Compound  Functional  Ta-Cl distance (reacting bond in the first reactant) [Å]  Ta-Cl Mayer bond order (reacting bond in the first reactant)  Hirshfeld charge on the Ta in the first reactant [e]  Zn-C distance (reacting bond in the second reactant) [Å]  Zn-C Mayer bond order (reacting bond in the second reactant)  Hirshfeld charge on the Zn in the second reactant [e]
homogeneous gas reaction in which Ta(CH₃)₃Cl₂ and Zn(C₂H₅)₂ swap ligands to yield Ta(C₂H₅)(CH₃)₃Cl and Zn(C₂H₅)Cl  ωB97X-D3(BJ)  2.33  1.11  0.68  1.96  0.97  0.48